Simulation summary

Within HSE06, Cd1 Cl2 Eu1 O2 Sr1 (#8) is found to have a calculated least direct gap of 1.49 eV.

Within HSE06, Ga4GeSb2Te (I-42m) is found to have a calculated least direct gap of 0.91 eV, a calculated band gap with spin-orbit coupling of 0.69 eV and a calculated least direct gap with spin-orbit coupling of 0.69 eV.

Within r2SCAN+U+rVV10, Co1 I4 Tl2 (#11) is found to have a calculated least direct gap of 2.25 eV and a calculated band gap with spin-orbit coupling of 2.12 eV.

Within HSE06, H8 Mg2 Mn1 Y1 (#164) is found to have a calculated least direct gap of 2.71 eV and a calculated band gap with spin-orbit coupling of 2.18 eV.

Within HSE06, Bi4 Pa1 Pr1 Sr2 (#10) (remark: 4f levels left out) is found to have a calculated least direct gap of 0.36 eV.

C₈H₁₀N₁₄O₄ (#2) was studied in HSE06, where its calculated least direct gap equals 3.24 eV and its calculated band gap with spin-orbit coupling equals 2.89 eV.

C6H8FeN8O2S2 (C2/c) was studied in HSE06, where its calculated least direct gap equals 3.16 eV.

Within HSE06, Bi1 Ca4 S2 (#63) is found to have a calculated least direct gap of 0.88 eV and a calculated band gap with spin-orbit coupling of 0.57 eV.

Within HSE06, Cl8 Co2 Tl1 Y1 (#148) is found to have a calculated least direct gap of 4.35 eV and a calculated band gap with spin-orbit coupling of 4.31 eV.

Al1 F8 K1 Mg2 (#12) was studied in HSE06, where its calculated least direct gap equals 8.84 eV and its calculated band gap with spin-orbit coupling equals 8.84 eV.

Within HSE06, Cl6 Cs2 Pu1 (#164) is found to have a calculated least direct gap of 2.71 eV.

As1 In2 O5 (#2) was studied in HSE06, where its calculated least direct gap equals 3.14 eV and its calculated band gap with spin-orbit coupling equals 2.86 eV.

Se1 Sr6 Te5 (#12) was studied in HSE06, where its calculated least direct gap equals 3.07 eV, its calculated band gap with spin-orbit coupling equals 2.21 eV and its calculated least direct gap with spin-orbit coupling equals 2.87 eV.

Within HSE06, PdNb2O6 (C2/c) is found to have a calculated least direct gap of 2.79 eV and a calculated band gap with spin-orbit coupling of 2.61 eV.

Within HSE06, O8 P2 Ra1 Si1 (#12) is found to have a calculated least direct gap of 7.08 eV, a calculated band gap with spin-orbit coupling of 7.03 eV and a calculated least direct gap with spin-orbit coupling of 7.09 eV.

Within HSE06, Al2 Ca1 Sb4 Sr2 (#12) is found to have a calculated least direct gap of 0.27 eV, a calculated band gap with spin-orbit coupling of 0.17 eV and a calculated least direct gap with spin-orbit coupling of 0.24 eV.

LaNiSb (F-43m) was studied in HSE06, where its calculated least direct gap equals 1.45 eV, its calculated band gap with spin-orbit coupling equals 0.61 eV and its calculated least direct gap with spin-orbit coupling equals 1.23 eV.

C₂₂H₁₄N₂ (#2) was studied in r2SCAN+rVV10, where its calculated least direct gap equals 2.56 eV.

Within HSE06, C₃₂H₃₂N₆O₂ (#2) is found to have a calculated least direct gap of 3.56 eV and a calculated band gap with spin-orbit coupling of 3.55 eV.

Within HSE06, K1 P1 S4 Sn1 (#14) is found to have a calculated least direct gap of 2.57 eV, a calculated band gap with spin-orbit coupling of 2.54 eV and a calculated least direct gap with spin-orbit coupling of 2.55 eV.

Within HSE06, Cs2 Mn1 Rh1 S4 (#15) is found to have a calculated least direct gap of 0.91 eV.

Mn1 O6 Ra2 Th1 (#225) was studied in HSE06, where its calculated least direct gap equals 3.84 eV and its calculated band gap with spin-orbit coupling equals 3.58 eV.

F7 Fr3 U1 (#8) was studied in HSE06, where its calculated least direct gap equals 3.65 eV.

F4 K1 Pd1 (#63) was studied in HSE06, where its calculated least direct gap equals 2.46 eV.

Cr1 Mg1 S4 Sc1 (#74) was studied in HSE06, where its calculated least direct gap equals 2.67 eV.

F6 Hf1 Pd1 (#225) was studied in HSE06, where its calculated least direct gap equals 4.64 eV.

Cl1 Cu3 Er1 O8 Se2 (#59) was studied in r2SCAN+U (remark: 4f levels left out), where its calculated least direct gap equals 1.99 eV.

Within HSE06, K2 Pa1 S6 U1 (#123) is found to have a calculated least direct gap of 1.70 eV.

Within HSE06, ordered Rb₀.₅K₀.₅O₂ (#12) is found to have a calculated least direct gap of 2.19 eV.

DyBi2O4Br (P4/mmm) was studied in HSE06 (remark: 4f levels left out), where its calculated least direct gap equals 2.84 eV, its calculated band gap with spin-orbit coupling equals 2.12 eV and its calculated least direct gap with spin-orbit coupling equals 2.68 eV.

C26H34Br4Ru2 (P-1) was studied in HSE06, where its calculated least direct gap equals 3.47 eV and its calculated band gap with spin-orbit coupling equals 3.36 eV.

Within HSE06, CsBaLaCl6 (P-31c) is found to have a calculated least direct gap of 6.77 eV and a calculated band gap with spin-orbit coupling of 6.69 eV.